Calculated properties

| compound | space group | case | theory | remark | result |
|---|---|---|---|---|---|
| NaLi3Be2Te2S2 | Cm | - | hybrid DFT (HSE06) | doubtful: the cell and its end members may not have kept one structure | energy of mixing from NaLi3Be2S4 and NaLi3Be2Te4 in the Cm structure 20.15 meV/atom |
| Ca2Au3Ga | Pmm2 | on the lattice of Ba2Au3Ga | DFT-PBEsol | - | mean distance to the nearest neighbour 2.869 Å; mean distance from the Ca site to its 12 nearest neighbours 3.452 Å |
| As4S5 | P21 | - | rVV10 | - | hole mass (harmonic mean over directions) 1.153 m_e; shear modulus (Hill average) 7.19 GPa; Young's modulus (Hill average) 18.23 GPa; Poisson's ratio (Hill average) 0.268 |
| MnGa2Se4 | I-4 | -1.2% biaxial strain in the (001) plane | hybrid DFT (HSE06) | - | lowest optical phonon at the zone centre (negative if imaginary) 74.29 cm⁻¹ |